We ran LAK with a full core hole on r2SCAN geometries on an O atom (of a hydroxyl; neighbours Ga at 1.88 Å (which has 4 O), In at 2.23 Å (6 O); H at 0.992 Å; 0.99 Å from the defect) at interstitial H (charge +1; as a hydroxyl; nearest metals Ga at 2.5 Å, Ga at 2.5 Å, In at 2.8 Å, In at 2.8 Å and Ga at 3.2 Å) in non-crystalline InGaZnO$_{4}$ (broadened by 1 eV, energy scale aligned to the experimental peak of ZnO) (remark: such values missed their lab check; a learned potential made the glass; includes a lasting rearrangement of the glass) and found that its oxygen K-edge XAS onset (0.25 Mb cross-section threshold) is 533.41 eV, its intensity-weighted mean energy of the O K-edge absorption (528–548 eV) is 539.64 eV, its energy position of peak 1 of 3 in the O K-edge X-ray absorption near-edge structure is 534.6 eV, its O K-edge absorption peak energy (2nd of 3 peaks) is 539.2 eV and its energy of the 3rd of 3 absorption maxima at the oxygen K edge is 545.4 eV.